NbPt in P2/m by MACE-MPA-0 (machine-learned potential) => GH 90.12 GPa, Young's modulus (Voigt–Reuss–Hill average) 239.0 GPa, νH 0.326, isotropic aggregate VP 4.912 km/s, aggregate shear-wave velocity VS 2.495 km/s, Debye temperature ΘD from the average sound velocity 326.9 K
Ca2MgRu2 in Immm by PET-OMat-S (machine-learned potential) => GH 36.32 GPa, Young's modulus (Voigt–Reuss–Hill average) 91.96 GPa, νH 0.266, isotropic aggregate VP 4.974 km/s, aggregate shear-wave velocity VS 2.809 km/s, Debye temperature ΘD from the average sound velocity 331.4 K
BaLaKS3 in Cmcm, on the lattice of BaLaAgS3 by DFT-PBEsol => GH 17.60 GPa, Young's modulus (Voigt–Reuss–Hill average) 47.54 GPa, νH 0.350, isotropic aggregate VP 4.105 km/s, aggregate shear-wave velocity VS 1.970 km/s
TaWSi2C4 in P3m1 by PET-OMAD-S (machine-learned potential) => GH 83.49 GPa, Young's modulus (Voigt–Reuss–Hill average) 222.3 GPa, c11 353.8 GPa, c12 126.4 GPa, c13 147.4 GPa, c33 441.2 GPa